Calculated properties

Crystal & Space group & Theory & Result \\
\hline
Ca2Pt2Sb & C2/c & DFT-r2SCAN & net spin moment 0.0 μ_B/atom \\
Ga3SiCN3 & Pm & DFT-HSE06 & calculated band gap Eg 3.9 eV \\